## Pd$_{3}$Ti$_{2}$ (#12)
DFT (r2SCAN) results
mean distance from the Pd site to its 12 nearest neighbours: 2.787 Å